Calculated properties

At the LAK on r2SCAN geometries level, an O atom (neighbours Ga at 1.87 Å (which has 4 O), In at 2.04 Å (5 O), In at 2.11 Å (4 O); 2.51 Å from the defect) at an O vacancy holding one H (charge -1; as H on metal; the missing O was bonded to 1 Ga and 2 Zn; nearest metals Zn at 1.3 Å, Zn at 1.6 Å, Ga at 1.7 Å, In at 3.1 Å and Zn at 3.5 Å) in amorphous InGaZnO4 of low density (5.24 g/cm³) (remark: such values missed their lab check; a learned potential made the glass; metals trap two of the electrons, and in HSE06 such forms are almost never as stable as charge +1) shows a quadrupole coupling C_Q of ¹⁷O of 4.16 MHz and a field-gradient asymmetry η of 0.85.